Task: estimate the r2SCAN result for Na2MgSi in #194.
Answer: magnetic moment 0.00 μB per atom

Q: What does HSE06 give for K2W4O13 in #168?
A: The theoretical least direct gap is 4.06 eV.

Q: What does rev-vdW-DF2 give for BiPoBr in #166?
A: The formation energy is -0.42 eV per atom.

Experiment gives Mg2GeO4 (spinel, Fd-3m) an optical gap of 5.1 eV (film, spectroscopic ellipsometry).
Q: What does HSE06 give for Mg2GeO4 in #227?
A: The theoretical band gap is 5.25 eV.

Q: What does r²SCAN, from the Fermi surface give for RaHf4S8 in R3m?
A: The mean plasma frequency is 2.89 eV.

Task: estimate the r2SCAN result for La4Rh3 in #220.
Answer: density 7.91 g/cm³, energy above competing phases -5 meV/atom, cohesive energy 5.31 eV/atom and states at Fermi level 0.73 per eV per atom

Experimentally, RuTe2 (pyrite, Pa-3) has a density of 9.066 g/cm³.
Task: estimate the r2SCAN result for marcasite-type RuTe2 in #58.
Answer: density 8.53 g/cm³, energy above competing phases -398 meV/atom and cohesive energy 4.01 eV/atom

Task: estimate the r2SCAN result for Er3CuSiS7 in P63.
Answer: hydrostatic piezoelectric coefficient 12.8 pC/N, least principal strain coefficient in a field along the polar axis -16.5 pC/N, largest piezoelectric shear coefficient 49.6 pC/N and largest coupling of a shear thickness vibration 23.1 %

Task: estimate the r2SCAN result for LuZrIr2 in #225.
Answer: magnetic moment 0.00 μB per atom

Task: estimate the r²SCAN+rVV10 result for LiBeP in #129.
Answer: static dielectric constant 14.4

Task: estimate the HSE06 result for GaBrCl in #12.
Answer: theoretical band gap 3.97 eV

Task: estimate the HSE06 result for Ra3Ga2N4 in Pnna.
Answer: theoretical least direct gap 2.04 eV